First-principles data

Ti4Zn2In3 (C2/m) was studied in r2SCAN, where its Bader volume averaged over Ti sites equals 13.7 Å³, its Bader volume averaged over Zn sites equals 19.0 Å³ and its Bader volume averaged over In sites equals 23.4 Å³.